DFT results

When dissociative electron ionisation of an isolated HOCO molecule giving neutral C(OH), O⁺ and 2 outgoing electrons (parent molecule: hydroxyformyl radical) is calculated with r²SCAN-D4//ωB97X-D3(BJ) (remark: not checked against measurements), the thermodynamic energy threshold E_thr at 0 K is 20.47 eV.
When TiO2 in the rutile structure ((100) film at 0% biaxial strain, space group P42/mnm, the ideal rutile cell's axes) is calculated with PBEsol on r²SCAN+rVV10 geometries (remark: not checked against measurements), the average titanium Born charge along a is 6.28 e, the mean Born charge of titanium in the b direction is 6.29 e, the average Born effective charge of Ti along the c axis is 7.65 e, the average oxygen Born charge along a is -3.14 e, the mean Born charge of oxygen in the b direction is -3.14 e and the average Born effective charge of O along the c axis is -3.83 e.
We ran r²SCAN on HSE06 geometries on an O interstitial defect complexed with a F substitutional on C in 4H-carborundum (4H polytype, charge 0, spin 1/2, on the quasi-cubic site of C, about Cs symmetry, nucleus: Si with 4 C at 1.88 to 1.89 Å, 2.91 Å from the atom with the most spin, mean of 2 alike) (remark: probably depends on the cell's size) and found that its net unpaired spin inside the atomic Voronoi polyhedron is 0.003 electrons.
When the reaction between adsorbed CH and one oxygen adatom giving adsorbed OH and a carbon adatom on the (110) face of tungsten is calculated with r²SCAN+rVV10//rev-vdW-DF2 (remark: the same calculation in rev-vdW-DF2 missed its lab check), the Ea relative to separately adsorbed reactants is 2.40 eV.
We ran LAK on r²SCAN geometries on an O atom (neighbours Ga at 1.86 Å (which has 4 O), Zn at 1.94 Å (4 O), Zn at 2.06 Å (4 O), Zn at 2.09 Å (5 O); 2.32 Å from the defect) at an O vacancy (charge +2; the missing O was bonded to 1 In and 3 Zn; nearest metals Zn at 2.1 Å, In at 2.2 Å, Zn at 2.7 Å, Zn at 2.8 Å and Ga at 3.3 Å) in amorphous InGaZnO4 of low density (5.53 g/cm³) (remark: such values missed their lab check; a learned potential made the glass) and found that its ¹⁷O QCC (C_Q) is -2.83 MHz and its EFG tensor asymmetry is 0.72.
When Ge-Si bond breaking by F⁻(aq) in SiGe modeled as a Ge(SiH3)2F-SiH3 cluster (3 added explicit waters, c(etchant) = 1 mol/L, associative path instead of the lowest path located) is calculated with ωB97M-V/C-PCM//B3LYP-D4 (remark: this method missed its lab check; rough, as a constrained structure stands in for a saddle; ωB97M-V's barriers for Ge and SiGe are far above those from measured etch rates), the overall free-energy barrier ΔG‡ (25 °C, largest climb from the reactants or any earlier minimum) is 140.4 kJ mol⁻¹.
When the gas-phase ion-pair formation e⁻ + GaMe2(SMe) → GaMe2⁺ + SMe⁻ + e⁻ is calculated with PBE0-D3(BJ)//ωB97X-D3(BJ) (remark: not checked against measurements), the thermodynamic energy threshold E_thr at 0 K is 7.73 eV.
We ran B2GP-PLYP-D3(BJ)//ωB97X-D3(BJ) on the gas-phase dissociative ionization e⁻ + Rh(hfac)(CO) → Rh(hfac)⁺ + CO + 2 e⁻ (hfac: hexafluoroacetylacetonato) (remark: not checked against measurements) and found that its thermodynamic energy threshold E_thr at 0 K is 10.43 eV.